Computed values

Task: estimate the r2SCAN meta-GGA result for aragonite-type LaBO₃ (600 K).
Answer: a-axis lattice thermal conductivity 2.2 W m⁻¹ K⁻¹, κ_lat (b axis) 2.2 W m⁻¹ K⁻¹ and c-axis lattice thermal conductivity 2.3 W m⁻¹ K⁻¹

Q: What does r²SCAN+U give for MgFeGaO₄ (space group Imma, No. 74) (600 K)?
A: The a-axis lattice thermal conductivity is 9.3 W m⁻¹ K⁻¹, the κ_lat (b axis) is 9.2 W m⁻¹ K⁻¹ and the c-axis lattice thermal conductivity is 9.6 W m⁻¹ K⁻¹.

Task: estimate the r²SCAN+U result for Sr₂CoTeO₆ (space group P2₁/c, No. 14) (600 K).
Answer: a-axis lattice thermal conductivity 1.6 W m⁻¹ K⁻¹, κ_lat (b axis) 1.6 W m⁻¹ K⁻¹ and c-axis lattice thermal conductivity 1.6 W m⁻¹ K⁻¹

Q: What does r²SCAN+rVV10 give for 3R-GaSe (600 K)?
A: The a-axis lattice thermal conductivity is 11 W m⁻¹ K⁻¹, the κ_lat (b axis) is 11 W m⁻¹ K⁻¹ and the c-axis lattice thermal conductivity is 0.91 W m⁻¹ K⁻¹.

Q: What does r²SCAN+U give for Sr₃FeRhO₆ (space group R-3c, No. 167) (600 K)?
A: The a-axis lattice thermal conductivity is 2.4 W m⁻¹ K⁻¹, the κ_lat (b axis) is 2.4 W m⁻¹ K⁻¹ and the c-axis lattice thermal conductivity is 4.1 W m⁻¹ K⁻¹.

Task: estimate the r2SCAN meta-GGA result for Sr₂Pd₃O₈ (space group C2/m, No. 12) (300 K).
Answer: lattice thermal conductivity (kL) 12 W m⁻¹ K⁻¹, lattice contribution to thermal conductivity in the isotopically pure limit 13 W m⁻¹ K⁻¹, lattice thermal conductivity at a crystallite size of 100 nm 6.9 W m⁻¹ K⁻¹, phonon thermal diffusivity Dph 5.4 mm²/s, isochoric heat capacity Cv 2.30 MJ/(m³ K) and mode-heat-capacity-weighted average anharmonic linewidth as a percentage of frequency 0.78

Task: estimate the r²SCAN+rVV10 result for RbVP₂S₇ (space group C2, No. 5) (600 K).
Answer: a-axis lattice thermal conductivity 0.84 W m⁻¹ K⁻¹, κ_lat (b axis) 0.49 W m⁻¹ K⁻¹ and c-axis lattice thermal conductivity 0.29 W m⁻¹ K⁻¹

Q: What does r²SCAN+U+rVV10 give for CoMnO₄ (space group Pmc2₁, No. 26) (600 K)?
A: The a-axis lattice thermal conductivity is 72 W m⁻¹ K⁻¹, the κ_lat (b axis) is 64 W m⁻¹ K⁻¹ and the c-axis lattice thermal conductivity is 2.2 W m⁻¹ K⁻¹.